{"compound": "HfTeSe", "space_group": "P-3m1", "system": "+1.5% [1-100]/[11-20] shear strain", "method": "PBE+D3(BJ)", "average nearest-neighbour interatomic distance [angstrom]": 2.762, "shortest bond length from Se to its first coordination sphere [angstrom]": 2.672, "maximum first-shell bond length around selenium [angstrom]": 2.692}
{"compound": "Nb3Si", "space_group": "Pm-3n", "system": "on the lattice of Mo3Si", "method": "DFT (PBE)", "average nearest-neighbour interatomic distance [angstrom]": 2.526, "average of the 14 shortest interatomic distances from the Nb site [angstrom]": 2.851}
{"compound": "CoSe (cobalt monoselenide)", "space_group": "P63/mmc", "system": "at the lattice parameters of TiSe", "method": "DFT (PBEsol)", "average nearest-neighbour interatomic distance [angstrom]": 2.573, "average of the 6 shortest interatomic distances from the Co site [angstrom]": 2.573}
{"compound": "Zr3SSe5", "system": "sheet", "method": "DFT (PBE)", "average nearest-neighbour interatomic distance [angstrom]": 2.652, "separation of the outermost nuclei along the surface normal [angstrom]": 3.207, "lattice parameter a [angstrom]": 3.774, "b-axis length [angstrom]": 19.60, "average of the 6 shortest interatomic distances from the Zr site [angstrom]": 2.680}
{"compound": "TaNb3P4", "space_group": "C2", "system": "uniaxial ε_[100] = +2%, ε⊥ = 0", "method": "DFT (PBEsol)", "average nearest-neighbour interatomic distance [angstrom]": 2.522, "shortest bond length from P to its first coordination sphere [angstrom]": 2.520, "maximum first-shell bond length around phosphorus [angstrom]": 2.567}
{"compound": "Ag2CuSn", "space_group": "Pm", "system": "uniaxial ε_[010] = +3.6%, ε⊥ = 0", "method": "DFT (PBE)", "average nearest-neighbour interatomic distance [angstrom]": 2.863, "shortest bond length from Ag to its first coordination sphere [angstrom]": 2.829, "maximum first-shell bond length around silver [angstrom]": 3.154}
{"compound": "Na2AgSn", "space_group": "P63/mmc", "system": "+2.25% uniaxial strain along [0001], other dimensions held", "method": "DFT (PBE)", "average nearest-neighbour interatomic distance [angstrom]": 3.056, "shortest bond length from Sn to its first coordination sphere [angstrom]": 2.807, "maximum first-shell bond length around tin [angstrom]": 2.807}
{"compound": "Ta2VN3", "space_group": "P3", "system": "at the lattice parameters of Ta2NbN3", "method": "DFT (r2SCAN)", "average nearest-neighbour interatomic distance [angstrom]": 2.060, "average first-shell bond length around the V site [angstrom]": 2.103}
{"compound": "HfZr2NbO8", "space_group": "Pmm2", "system": "+3% uniaxial strain along [100], other dimensions held", "method": "DFT (PBEsol)", "average nearest-neighbour interatomic distance [angstrom]": 2.067, "shortest bond length from Hf to its first coordination sphere [angstrom]": 2.058, "maximum first-shell bond length around hafnium [angstrom]": 2.087}
{"compound": "GeSiO4", "space_group": "Pmmm", "system": "on the lattice of SnSiO4", "method": "DFT (PBE)", "average nearest-neighbour interatomic distance [angstrom]": 1.918, "average of the 6 shortest interatomic distances from the Ge site [angstrom]": 1.981}
{"compound": "As2S3 (arsenious sulfide)", "space_group": "C2/m", "system": "at the lattice parameters of As2Se3", "method": "PBE+D3(BJ)", "average nearest-neighbour interatomic distance [angstrom]": 2.400, "average first-shell bond length around the S site [angstrom]": 2.620}
{"compound": "In4S3Te3", "space_group": "C2/m", "system": "on the lattice of Sb4S3Te3", "method": "r2SCAN+D3(BJ)", "average nearest-neighbour interatomic distance [angstrom]": 2.689, "average first-shell bond length around the In site [angstrom]": 2.774}
{"compound": "MgZn6O7", "space_group": "Imm2", "system": "+3% biaxial strain in the (001) plane, other dimensions held", "method": "DFT (PBE)", "average nearest-neighbour interatomic distance [angstrom]": 2.038, "shortest bond length from Mg to its first coordination sphere [angstrom]": 2.023, "maximum first-shell bond length around magnesium [angstrom]": 2.033}
{"compound": "HfWN2", "space_group": "P-6", "system": "+2.25% biaxial strain in (0001), no Poisson relaxation", "method": "DFT (r2SCAN)", "average nearest-neighbour interatomic distance [angstrom]": 2.122, "shortest bond length from W to its first coordination sphere [angstrom]": 2.038, "maximum first-shell bond length around tungsten [angstrom]": 2.177}
{"compound": "wurtzite aluminium antimonide", "system": "+2% biaxial strain in (10-10), no Poisson relaxation", "method": "DFT (PBE)", "average nearest-neighbour interatomic distance [angstrom]": 2.719, "shortest bond length from Al to its first coordination sphere [angstrom]": 2.719, "maximum first-shell bond length around aluminum [angstrom]": 2.752}
{"compound": "W4Se5Te3", "space_group": "Cm", "system": "+5.4% shear strain between [100] and [010]", "method": "PBE+D3(BJ)", "average nearest-neighbour interatomic distance [angstrom]": 2.580, "shortest bond length from Se to its first coordination sphere [angstrom]": 2.529, "maximum first-shell bond length around selenium [angstrom]": 2.561}
{"compound": "SnSSe", "system": "freestanding sheet, at the lattice parameters of WSSe", "method": "DFT (PBEsol)", "average nearest-neighbour interatomic distance [angstrom]": 2.620, "separation of the outermost nuclei along the surface normal [angstrom]": 3.842, "average of the 6 shortest interatomic distances from the Sn site [angstrom]": 2.673}
{"compound": "SnPtTe4", "system": "sheet, +2.4% biaxial strain in its plane", "method": "DFT (PBEsol)", "average nearest-neighbour interatomic distance [angstrom]": 2.741, "separation of the outermost nuclei along the surface normal [angstrom]": 3.205, "shortest bond length from Pt to its first coordination sphere [angstrom]": 2.701, "maximum first-shell bond length around platinum [angstrom]": 2.702}
{"compound": "Ba2SnTiO6", "space_group": "P4/mmm", "system": "+1.6% biaxial strain in (001), no Poisson relaxation", "method": "DFT (PBE)", "average nearest-neighbour interatomic distance [angstrom]": 2.218, "shortest bond length from Sn to its first coordination sphere [angstrom]": 2.063, "maximum first-shell bond length around tin [angstrom]": 2.143}
{"compound": "Ni3GeSi2", "space_group": "P21/m", "system": "+2% biaxial strain in (001), no Poisson relaxation", "method": "DFT (PBEsol)", "average nearest-neighbour interatomic distance [angstrom]": 2.366, "shortest bond length from Ge to its first coordination sphere [angstrom]": 2.378, "maximum first-shell bond length around germanium [angstrom]": 2.767}
{"compound": "WPN3", "space_group": "Amm2", "system": "+2% biaxial strain in (010), no Poisson relaxation", "method": "DFT (PBEsol)", "average nearest-neighbour interatomic distance [angstrom]": 1.730, "shortest bond length from W to its first coordination sphere [angstrom]": 2.036, "maximum first-shell bond length around tungsten [angstrom]": 2.052}
{"compound": "Ag2Cu3Al5", "space_group": "C2/m", "system": "+6.75% [001]/[010] shear strain", "method": "DFT (PBEsol)", "average nearest-neighbour interatomic distance [angstrom]": 2.462, "shortest bond length from Ag to its first coordination sphere [angstrom]": 2.607, "maximum first-shell bond length around silver [angstrom]": 2.796}
{"compound": "InGa3Te4", "space_group": "P3m1", "system": "at the lattice parameters of InGa3Se4", "method": "PBE+D3(BJ)", "average nearest-neighbour interatomic distance [angstrom]": 2.536, "average of the 3 shortest interatomic distances from the Te site [angstrom]": 2.629}
{"compound": "CuNbO3", "space_group": "R-3", "method": "DFT (PBE)", "remark": "doubtful", "average nearest-neighbour interatomic distance [angstrom]": 1.951, "cell parameter along the c axis [angstrom]": 14.59, "shortest distance between copper and a neighbouring atom [angstrom]": 2.073}